DFT results

TiN/o-Hf₀.₅Zr₀.₅O₂/TiN stack in short circuit ((001)-oriented Pca2_1 film, Ti-terminated (111) electrodes), 8 cation planes thick, ordered alloy, rock-salt TiN strained to fit the film, abrupt single-domain model, polarization counted from cubic fluorite, polarized from bottom to top, with one O vacancy between cation planes 3 and 4 from the bottom, on a site that is fourfold in the bulk, one per 79 Å², neutral cell, planes counted from the interface that the polarization points away from by r2SCAN+rVV10 (remark: not checked against measurements; the film became distorted at an interface) => out-of-plane polar shift between the cation and anion sublattices at cation layer 2 0.25 Å, out-of-plane polar shift between the cation and anion sublattices at cation layer 3 0.26 Å, out-of-plane polar shift between the cation and anion sublattices at cation layer 4 0.26 Å, out-of-plane polar shift between the cation and anion sublattices at cation layer 5 0.26 Å, out-of-plane polar shift between the cation and anion sublattices at cation layer 6 0.26 Å, out-of-plane polar shift between the cation and anion sublattices at cation layer 7 0.18 Å
shorted FeCAP made of (001)-oriented Pca21 Hf₀.₅Zr₀.₅O₂ and W(110) electrodes, 8 cation planes thick, ordered alloy, bcc W strained to fit the film, abrupt single-domain model, polarization counted from cubic fluorite, with 1 O added for each outermost cation at its top interface, polarized toward the top interface, planes counted from the interface that the polarization points away from by r2SCAN+rVV10 (remark: not checked against measurements) => out-of-plane polar shift between the cation and anion sublattices at cation layer 2 0.27 Å, out-of-plane polar shift between the cation and anion sublattices at cation layer 3 0.28 Å, out-of-plane polar shift between the cation and anion sublattices at cation layer 4 0.28 Å, out-of-plane polar shift between the cation and anion sublattices at cation layer 5 0.28 Å, out-of-plane polar shift between the cation and anion sublattices at cation layer 6 0.28 Å, out-of-plane polar shift between the cation and anion sublattices at cation layer 7 0.28 Å
shorted FeCAP made of (001)-oriented Pca21 Hf₀.₅Zr₀.₅O₂ and Mo(110) electrodes, 8 cation planes thick, ordered alloy, bcc Mo strained to fit the film, abrupt single-domain model, polarization counted from cubic fluorite, with La in place of all the outermost cations and 1/2 O removed for each outermost cation at its top interface, polarized toward the top interface, planes counted from the interface that the polarization points away from by r2SCAN+rVV10 (remark: not checked against measurements) => out-of-plane polar shift between the cation and anion sublattices at cation layer 2 0.26 Å, out-of-plane polar shift between the cation and anion sublattices at cation layer 3 0.28 Å, out-of-plane polar shift between the cation and anion sublattices at cation layer 4 0.28 Å, out-of-plane polar shift between the cation and anion sublattices at cation layer 5 0.28 Å, out-of-plane polar shift between the cation and anion sublattices at cation layer 6 0.27 Å, out-of-plane polar shift between the cation and anion sublattices at cation layer 7 0.26 Å